Simulation summary

r²SCAN+rVV10 run on Ge(001)-(2×1):H surface, apart from the reacting sites, reaction Br* + H* → HBr(g) (recombinative desorption) at facing atoms of two dimer rows (Ge-Br and Ge-H), 2.56 nm² cell (remark: this method missed its lab check on barriers; a spin crossing wasn't calculated) finished: forward reaction barrier, E_a,fwd = 2.27 eV
ωB97M-V//r²SCAN+rVV10 run on fluorinated (111) surface of cubic bixbyite Y₂O₃, 3.1 F atoms/nm², ligand transfer F* + Si(CH3)4 → CH3* + SiF(CH3)3, which hands CH3 to a top Y atom (originally bonded to 3 O and 3 F), 1.94 nm² cell (remark: r2SCAN+rVV10 missed its lab check on barriers; the reagent may bind far more strongly at the surface's O) finished: barrier height measured from the adsorbed state = 2.92 eV, overall activation energy with desorption included, taken as the largest climb from any state to a later one = 2.92 eV
r²SCAN on r²SCAN+rVV10 geometries run on amorphous-phase Y₂Si₂O₇, reaction Si-O + NH3 → Si-NH2 + H-O of one molecule with one Si-O bond, at one 1.64 Å bond picked as typical, with the attacked Si bonded to 4 O, and the leaving O to 1 Si and 2 Y at angles of 121° and 128° to the bond (remark: barely checked against measurements; a learned potential made the glass; other bonds change too; probably about 0.2 eV too low, to judge by coupled cluster on molecules; the search is unsure in glasses with a metal; the highest of 4 saddles; the H passes by way of another atom; includes the molecule's move from another atom, where it may react more easily; a higher saddle may lie on the way) finished: transition-state energy above the molecule's lowest state beside the bond = 2.38 eV
r²SCAN+rVV10 run on hydroxylated α-Al₂O₃(0001), with 15.3 bridging OH per nm², reaction O-H* + Pt(acac)2 → O-Pt(acac)* + Hacac (first ligand exchange), 1.37 nm² cell (remark: this method missed its lab check on barriers) finished: intrinsic activation energy (adsorbed state to transition state) = 2.19 eV, transition-state energy relative to the separated reactants = 0.61 eV, reverse activation energy from an intermediate = 0.78 eV, effective barrier with desorption included (largest climb from any state to a later one along the reaction path) = 2.19 eV
HSE06-D3(BJ)//r²SCAN+rVV10 run on a-SiO₂ (4.1 F/nm²), etch step (*O)3SiF + HF(g) + HF(g) → (*O)2SiF2 + *OH + HF(g) (HF breaking the Si-O back bond, with a second HF as the proton's relay), at the Si that starts bonded to F at 1.56, O at 1.61, O at 1.62 and O at 1.64 Å, whose 1.64 Å bond breaks, 1.45 nm² cell (remark: r2SCAN+rVV10 missed its lab check on barriers; one patch of a glass that a learned potential made; one site of one small amorphous model; the surface is metastable, as it has a lower form) finished: barrier height ΔE‡ above the adsorbed pre-reaction complex = 0.99 eV, transition-state energy relative to the separated reactants = 0.35 eV, ΔE‡_rev (adsorbed products → TS) = 1.87 eV, effective barrier (largest energy rise from an earlier to a later state along the pathway, including desorption) = 0.99 eV
rev-vdW-DF2//r²SCAN+rVV10 run on InN(0001) 2×2 (N adatoms, H-covered), reaction B(C2H5)3(g) + H* → B(C2H5)2* + C2H6(g) (exchange with a surface group; the molecule's C atom bonds to the surface group's H atom, and the rest of the molecule stays on the surface) at a surface N adatom, 1.30 nm² cell (remark: not checked against measurements) finished: ΔE‡ (from the adsorbed state) = 1.79 eV, transition-state energy relative to the separated reactants = 0.50 eV, ΔE‡_rev (adsorbed products) = 2.11 eV
rev-vdW-DF2//r²SCAN+rVV10 run on amorphous Si₂N₂O surface with 1.7 NH₂/nm², 3.4 OH/nm² and 3.4 NH/nm², etch step (*NH)(*O)Si(OH)2 + H2O(g) → (*NH)Si(OH)3 + *OH (H2O breaking the Si-O back bond; once the site has reacted with 1 H2O), at the Si that starts bonded to O at 1.62, O at 1.63, O at 1.66 and N at 1.71 Å, whose 1.66 Å bond breaks, 1.18 nm² cell (remark: r2SCAN+rVV10 missed its lab check on barriers; its edge-sharing tetrahedra may be unusually reactive; one patch of a glass that a learned potential made; one site of one small amorphous model; the surface is metastable, as it has a lower form) finished: barrier height ΔE‡ above the adsorbed pre-reaction complex = 2.00 eV, transition-state energy relative to the separated reactants = 1.28 eV, reverse activation barrier = 1.11 eV, E_a,overall (largest value of later-state energy minus earlier-state energy) = 2.00 eV
r²SCAN+rVV10 run on bare (110) face of GaAs with +1.5% strain parallel to the surface, reaction Ga(CH3)3(g) → Ga(CH3)2* + CH3* (dissociative adsorption; Ga(CH3)2 goes to the As atom and CH3 to the Ga atom) at two bonded surface atoms (bare Ga and bare As), 1.39 nm² cell (remark: this method missed its lab check on barriers; a lower path may exist; no saddle was found; the barrier from the intact adsorbed state is unknown) finished: reaction barrier referenced to the starting point of the path = 0.00 eV
HSE06-D3(BJ)//r²SCAN+rVV10 run on β-Si3N4(0001) with 6.0 F and 6.0 NH per nm², etch step (*N)2(*NH)SiF + FNO(g) → (*N)2SiF2 + *NH(NO) (FNO breaking the Si-N back bond (to *NH)), 1.50 nm² cell (remark: r2SCAN+rVV10 missed its lab check on barriers; a lower path may exist) finished: barrier height ΔE‡ above the adsorbed pre-reaction complex = 1.39 eV, transition-state energy relative to the separated reactants = 1.13 eV, reverse activation barrier = 0.37 eV, E_a,overall (largest value of later-state energy minus earlier-state energy) = 1.39 eV
HSE06-D3(BJ)//r²SCAN+rVV10 run on HfF₄(100) surface, ligand transfer F* + Ga(CH3)3 → CH3* + GaF(CH3)2, which hands CH3 to a top Hf atom (originally bonded to 6 F), 1.52 nm² cell (remark: r2SCAN+rVV10 missed its lab check on barriers; a lower path may exist) finished: barrier height measured from the adsorbed state = 0.12 eV, transition-state energy relative to the separated reactants = -0.82 eV, barrier for the reverse step, starting from the adsorbed products = 0.19 eV
r²SCAN+rVV10 run on OH-covered a-HfO₂ with 6.7 OH nm⁻², reaction O-H* + ZnEt2 → O-ZnEt* + C2H6 (first ligand exchange), 1.19 nm² cell (remark: this method missed its lab check on barriers; one patch of a glass that a learned potential made) finished: ΔE‡ (from the adsorbed state) = 0.61 eV, transition-state energy relative to the separated reactants = -0.45 eV, ΔE‡_rev (adsorbed products) = 1.79 eV, overall reaction barrier, maximum energy rise from any state to a subsequent state, including product desorption = 0.61 eV
HSE06-D3(BJ)//r²SCAN+rVV10 run on Si(110):H, reaction GeH3SiH3(g) + H* → GeH3* + SiH4(g) (exchange with a surface group; the molecule's Ge atom gives one of its own H atoms to the leaving group, and takes the surface's) at a surface Si atom, 1.25 nm² cell (remark: not checked against measurements; the saddle covers only part of the step) finished: intrinsic activation energy (adsorbed state to transition state) = 1.50 eV, transition-state energy relative to the separated reactants = 1.17 eV, ΔE‡_rev (adsorbed products → TS) = 1.71 eV, effective barrier with desorption included (largest climb from any state to a later one along the reaction path) = 1.50 eV